* cubic antiperovskite SnCa3O: DFT (LDA) enthalpy of formation -1.87 eV/atom
* ZrIBr2 in #40: r²SCAN+rVV10 (remark: doubtful: it includes the strain energy of another functional's geometry) enthalpy of formation -1.68 eV/atom
* W2Ti2N3 in #139: OFR2 enthalpy of formation -1.15 eV/atom
* ordered InAs0.5Sb0.5 in #160: DFT-r2SCAN enthalpy of formation -0.29 eV/atom
* Ga2InAuBa in #44: LAK (remark: doubtful: it includes the strain energy of another functional's geometry) enthalpy of formation -0.52 eV/atom
* RuV5Si2 in #115: DFT-PBEsol enthalpy of formation -0.63 eV/atom
* LaSiGe in #191: DFT-PBEsol enthalpy of formation -0.68 eV/atom
* ordered In0.5Ga0.5P0.5As0.5 in #156: DFT (LDA) enthalpy of formation -0.26 eV/atom
* BeTe in Fm-3m: DFT (LDA) enthalpy of formation 0.11 eV/atom
* WSc6O12 in #148: WC (remark: doubtful: it includes the strain energy of another functional's geometry) enthalpy of formation -3.37 eV/atom [experimental value: formation enthalpy = -6577.2 kJ/mol]
* YLi2NaSb2 in #164: DFT-r2SCAN enthalpy of formation -0.95 eV/atom
* Rb2AsF5 in #107: SCAN+rVV10 enthalpy of formation -2.71 eV/atom
* In4AlP4Bi in #44: mBEEF (remark: doubtful: it includes the strain energy of another functional's geometry) enthalpy of formation -0.28 eV/atom
* GaIn2Ir3Hf3Mg3 in #44: DFT-PBEsol enthalpy of formation -0.48 eV/atom
* InPd2Pt in #123: rev-vdW-DF2 enthalpy of formation -0.40 eV/atom
* Sc5Ga3N8 in Pmmm: OFR2 enthalpy of formation -1.38 eV/atom
* Sn2SrN2 in #166: rev-vdW-DF2 enthalpy of formation -0.36 eV/atom
* BiScO4 in #65: DFT-r2SCAN enthalpy of formation -2.14 eV/atom
* PdKCs2Cl5F in #8: SevenNet-l3i5 (machine-learned potential) enthalpy of formation -1.56 eV/atom
* Ga2Ag2GeO6 in #12: MACE-MPA-0+D3(BJ) (machine-learned potential) enthalpy of formation -1.48 eV/atom
* Sc6In2O in Fm-3m: DFT-r2SCAN enthalpy of formation -1.05 eV/atom
* AlZnLa in #12: AM05 (remark: doubtful: it includes the strain energy of another functional's geometry) enthalpy of formation -0.30 eV/atom
* Ca3STe2 in P-3m1: DFT-r2SCAN enthalpy of formation -2.06 eV/atom
* ZrYGe in #129: DFT-PBEsol enthalpy of formation -0.78 eV/atom
* Co2ZnMnSe4 in #111: DFT-HSE06 enthalpy of formation -0.72 eV/atom
* K2Na2MgZn3P4 in Fmm2: PET-MAD-S 1.6 (machine-learned potential) enthalpy of formation -0.60 eV/atom
* ZnCd2STe2 in C222: DFT-HSE06 enthalpy of formation -0.52 eV/atom
* AgMgAsO4 in #63: r²SCAN+D3(BJ) enthalpy of formation -1.66 eV/atom
* half-Heusler NaZnSb in F-43m: DFT-PBEsol enthalpy of formation -0.24 eV/atom
* GaAl2BAs4 in R3m: DFT (LDA) enthalpy of formation -0.18 eV/atom
* InAuNb3Hf in #1: rMS-RPBEl (remark: doubtful: it includes the strain energy of another functional's geometry) enthalpy of formation -0.16 eV/atom
* NbZr2HfN4 in #25: DFT-r2SCAN enthalpy of formation -1.71 eV/atom